## interstitial F in a-InGaZnO<sub>4</sub> at a reduced density of 5.24 g/cm³, at a site where it rests at charge -1 as a fluoride ion, with F bonded to Zn at 2.04 Å, In at 2.20 Å, Fermi level at the conduction band minimum, against ½F2
HSE06 (relaxed in HSE06) results
remark: a learned potential made the glass; not checked against measurements; one site in one model
formation energy at charge -1: -3.23 eV

## Co substituting for Al at the Σ5 (310)[001] symmetric tilt grain boundary in RuAl with the CsCl structure, substituting for Al 2.0 Å from the boundary plane, one solute atom per 0.84 nm²
r2SCAN meta-GGA results
remark: not checked against measurements
E<sub>seg</sub> vs. substitutional solute in bulk RuAl (E<sub>seg</sub> < 0: segregation favored): -0.12 eV

## bare C54-TiSi2(001), etch step NF3(g) → 3 F (each on 1 Ti) + N (on 2 Si and 1 Ti) (NF3 breaking its N-F bond), 1.57 nm² cell
rev-vdW-DF2//r2SCAN+rVV10 results
remark: not checked against measurements; the surface is metastable, as it has a lower form
adsorption energy of the unreacted molecule (negative = exothermic): -0.48 eV

## Mg_1 on Cu(100)
transition-state theory on PBEsol with r2SCAN+rVV10's prefactor results
remark: the same calculation in r2SCAN+rVV10 missed its lab check on barriers
single-path hopping rate in the most favourable direction at 25 °C: 7.2e+07 s⁻¹
single-path hopping rate in the most favourable direction at 100 °C: 6.5e+08 s⁻¹
single-path hopping rate in the most favourable direction at 250 °C: 7.9e+09 s⁻¹
single-path hopping rate in the most favourable direction at 400 °C: 3.2e+10 s⁻¹

## B20 RuSi, substitutional B impurity at the Si site (B<sub>Si</sub>), in the growth that favours it most, with chemical potentials relative to the elements of -0.37 eV for B and -0.98 eV for Si
r2SCAN with HSE06 band edges + a hydrogenic model with r2SCAN's band mass results
remark: an unsure finite-size correction; not checked against measurements
E<sub>form</sub> at the VBM (q = 0): 1.55 eV

## amorphous multicomponent oxide with In, Ga and Zn cations in a mole ratio of 3:1:1, O atom (bonded to 2 In and 1 Ga; 3.51 Å from the defect) at interstitial H (charge +1; as a hydroxyl; nearest metals Zn at 2.5 Å, In at 2.7 Å, Zn at 2.7 Å, In at 2.8 Å and Zn at 2.8 Å)
r2SCAN meta-GGA results
remark: not checked against measurements; a learned potential made the glass; without the cell's charged background, about 0.2 eV higher per unit of positive charge; with the core hole its sign may differ
initial-state O 1s core-level shift (CLS) from the mean O binding energy in the defect-free film: -0.45 eV
initial-state oxygen 1s core-electron binding energy minus that of the same atom without the defect: -0.02 eV

## bare Ru(0001), reaction Ru(EtCp)2 → C14H17Ru* + H* (by C-H scission; Ru(EtCp)2 = bis(ethylcyclopentadienyl)ruthenium) at a full inhibitor layer of 3-hexyne (bound by hexyne → C6H9* + ½ H2; 3.2 per nm²), 1.57 nm² cell
r2SCAN+rVV10 results
remark: not checked against measurements
final-state energy with products adsorbed, relative to reactants at infinite separation: 0.69 eV

## Si (space group #227), ordered alloy with Te substituting for 1 of 16 Si atoms, neutral Si15Te cell of symmetry F-43m, in shear on (111) along [11-2], other stresses relaxed
r2SCAN meta-GGA results
interatomic distance of the Si-Si neighbours stretched most by the load at 0% strain in shear: 2.325 Å
interatomic distance of the Si-Si neighbours stretched most by the load at 1.4% strain in shear: 2.328 Å
interatomic distance of the Si-Si neighbours stretched most by the load at 3.5% strain in shear: 2.332 Å
interatomic distance of the Si-Si neighbours stretched most by the load at 7% strain in shear: 2.340 Å
interatomic distance of the Si-Si neighbours stretched most by the load at 8.8% strain in shear: 2.343 Å
interatomic distance of the Si-Si neighbours stretched most by the load at 10.5% strain in shear: 2.346 Å

## amorphous multicomponent oxide with In, Ga and Zn cations in a mole ratio of 1:2:1, Ga atom (bonded to 4 O; 3.37 Å from the defect) at an O vacancy (charge 0; the missing O was bonded to 3 Ga; nearest metals Ga at 1.5 Å, Ga at 1.7 Å, Ga at 2.6 Å, Ga at 3.4 Å and Zn at 3.4 Å)
HSE06 on r2SCAN geometries results
remark: such values missed their lab check; a learned potential made the glass
⁷¹Ga quadrupolar coupling constant C_Q: -19.3 MHz

## ZrO<sub>2</sub> (polar orthorhombic, No. 29) doped with Sr and Mo on 6.25% and 6.25% of the cation sites respectively, stress-free, one quasi-random Zr28Sr2Mo2O64 cell
r2SCAN+rVV10 results
effective number of nearest neighbors of O: 3.2
average bond distance of O to its bonded neighbors: 2.123 Å

## gas-phase reaction Al(CH3)3 + cyclo[OSiH2OSiH2] → Al(OSiH2OSiH2CH3)(CH3)2, second reactant: a molecular model of a siloxane ring of two Si; surface modeled: silica
PBE0-D3(BJ)//ωB97X-D3(BJ) results
remark: not checked against measurements; the new group bends back onto the metal, which a surface may not allow
298 K reaction enthalpy: -200.9 kJ/mol

## OH-terminated SiO<sub>2</sub>(101) (α-cristobalite, single silanols, 4.9 OH nm⁻²), etch step (*O)3SiH + HF(g) → (*O)2SiHF + *OH (HF breaking the Si-O back bond), 1.63 nm² cell
HSE06-D3(BJ)//r2SCAN+rVV10 results
remark: not checked against measurements
adsorption energy of the pre-reaction complex (negative if exothermic): -0.64 eV
product energy relative to the separated reactants: 0.09 eV
reaction energy from separated reactants to product at the most favorable site found: -0.33 eV

## cubic AlLi (space group #227), anti-site disordering, long-range order parameter 0.75, where 1 is ordered and 0 random
DFT (PBEsol) results
d<sub>min</sub>(Al–Al): 2.64 Å
minimum interatomic distance r<sub>min</sub> for Al-Li pairs: 2.53 Å
d<sub>min</sub>(Li–Li): 2.62 Å

## gas-phase dissociative ionization e⁻ + AlMeEt → AlEt⁺ + CH3 + 2 e⁻
ωB97M-V//ωB97X-D3(BJ) results
remark: not checked against measurements
thermochemical threshold at 0 K: 9.24 eV

## Nd-doped zinc-blende GaN (4.17% of cations replaced), stress-free, one quasi-random Ga46Nd2N48 cell
DFT-LDA results
remark: not checked against measurements
energy relative to the wurtzite-type (B4) structure: 16.7 meV per formula unit

## orthorhombic IrSi (space group #62), interstitial C atom (C<sub>i</sub>), most stable site, C next to 3 Ir and 2 Si, C taken from CH4 with release of H2
r2SCAN meta-GGA results
remark: not checked against measurements
heat of solution without zero-point correction: 3.87 eV
zero-point-corrected energy of solution ΔE<sub>sol</sub>: 3.31 eV